{"compound": "Ni3Ir7", "space_group": "C2/m", "system": "+1.5% biaxial strain in the (001) plane", "method": "BEEF-vdW", "remark": "doubtful", "magnetic moment per atom [μB/atom]": 0.24}
{"compound": "GaCo3", "space_group": "Pm-3m", "system": "+2% biaxial strain in the (001) plane, other dimensions held", "method": "PBEsol", "magnetic moment per atom [μB/atom]": 1.00}
{"compound": "AlFe2BiO6", "space_group": "P4/mmm", "method": "HSEsol", "magnetic moment per atom [μB/atom]": 0.87}
{"compound": "CrRuP", "space_group": "Pnma", "system": "at 7.5 GPa", "method": "LMBJ", "magnetic moment per atom [μB/atom]": 0.00}
{"compound": "AgV2O6", "space_group": "P-1", "system": "at 6 GPa", "method": "PBEsol", "magnetic moment per atom [μB/atom]": 0.00}
{"compound": "Ni3Co", "space_group": "P4/nmm", "method": "r2SCAN", "magnetic moment per atom [μB/atom]": 1.00, "measured": "Ni3Co (Fm-3m): saturation moment per atom = 0.9 μB (extrapolated to 0 K and infinite field, magnetic induction)"}
{"compound": "Fe2Pd3Ni3", "space_group": "Pmmm", "system": "-3% biaxial strain in the (001) plane", "method": "PBEsol+SOC", "magnetic moment per atom [μB/atom]": 1.13}
{"compound": "TaFePb2O6", "space_group": "P4/mmm", "method": "LDA+U", "remark": "not the ground state", "magnetic moment per atom [μB/atom]": 0.50}
{"compound": "Co3RuAg6Cu6", "space_group": "Pm", "system": "+0.5% uniaxial strain along [100]", "method": "HSE06", "magnetic moment per atom [μB/atom]": 0.50}
{"compound": "RuCr3V2", "space_group": "R-3m", "method": "r²SCAN+SOC", "magnetic moment per atom [μB/atom]": 0.27}
{"compound": "Co5Ir", "space_group": "P-62m", "system": "+3.6% shear strain between [1-100] and [0001]", "method": "vdW-DF-C09", "magnetic moment per atom [μB/atom]": 1.25}
{"compound": "CuGdSi", "space_group": "P63/mmc", "system": "-3% biaxial strain in the (10-10) plane", "method": "LDA+U+SOC", "magnetic moment per atom [μB/atom]": 2.35, "measured": "unstrained CuGdSi (AlB2 type, P6/mmm): saturation moment per atom = 2.3 μB"}
{"compound": "WMnPbO6", "space_group": "P312", "method": "WC", "magnetic moment per atom [μB/atom]": 0.33}
{"compound": "Cu2Co2In3Sn", "space_group": "Pmm2", "method": "PBEsol", "magnetic moment per atom [μB/atom]": 0.24}
{"compound": "Co4RhNb", "space_group": "F-43m", "system": "spins parallel", "method": "PBEsol", "remark": "doubtful", "magnetic moment per atom [μB/atom]": 0.93}
{"compound": "Ni5Mn2Sb", "space_group": "I4/mmm", "method": "OFR2", "magnetic moment per atom [μB/atom]": 0.00}
{"compound": "CrZrSb", "space_group": "Pnma", "system": "+1.6% uniaxial strain along [010], other dimensions held", "method": "r2SCAN", "magnetic moment per atom [μB/atom]": 0.00}
{"compound": "CsPrCdSe3", "space_group": "Cmcm", "system": "-2% biaxial strain in the (001) plane", "method": "PBEsol", "magnetic moment per atom [μB/atom]": 0.33}
{"compound": "Cr2TaTiC4", "space_group": "R-3m", "system": "on the lattice of ZrTaCr2C4", "method": "PBEsol", "remark": "doubtful", "magnetic moment per atom [μB/atom]": 0.42}
{"compound": "Fe2YBaO5", "space_group": "P4/mmm", "method": "r2SCAN", "remark": "not the ground state", "magnetic moment per atom [μB/atom]": 0.98}
{"compound": "IrRu7", "space_group": "P4/mmm", "method": "MGGAC", "magnetic moment per atom [μB/atom]": 0.86}
{"compound": "FeCu7", "space_group": "Fm-3m", "method": "MS-PBEl", "remark": "not the ground state", "magnetic moment per atom [μB/atom]": 0.32}
{"compound": "NiPtCo2", "space_group": "Amm2", "system": "-4.5% biaxial strain in the (100) plane", "method": "SOGGA", "magnetic moment per atom [μB/atom]": 1.12}
{"compound": "MnCu2SiS3Se", "space_group": "Cm", "system": "at 7.5 GPa", "method": "r²SCAN0", "magnetic moment per atom [μB/atom]": 0.62}
{"compound": "CoNd2O4", "space_group": "I4/mmm", "method": "r2SCAN", "magnetic moment per atom [μB/atom]": 1.18}
{"compound": "ZnMnAgAsTe4", "space_group": "I-4", "method": "AM05", "magnetic moment per atom [μB/atom]": 0.63}
{"compound": "CrS", "space_group": "P63/mmc", "system": "+1.2% biaxial strain in the (0001) plane", "method": "r2SCAN", "magnetic moment per atom [μB/atom]": 0.00}
{"compound": "AlMn", "space_group": "Pm-3m", "system": "+1% biaxial strain in the (110) plane, other dimensions held", "method": "HSE06", "magnetic moment per atom [μB/atom]": 1.81}
{"compound": "FeRuCaGe2", "space_group": "I-4m2", "method": "MS-B86bl", "magnetic moment per atom [μB/atom]": 0.47}
{"compound": "CuFeSb2O6", "space_group": "R3", "method": "HLE17", "remark": "doubtful: the run may have ended in a false, metastable or unconverged electronic or spin state", "magnetic moment per atom [μB/atom]": 0.18}
{"compound": "Np2KS6", "space_group": "Immm", "method": "r2SCAN", "magnetic moment per atom [μB/atom]": 0.78}
{"compound": "Fe13Ba2O22", "space_group": "Cmce", "method": "AM05", "magnetic moment per atom [μB/atom]": 1.31}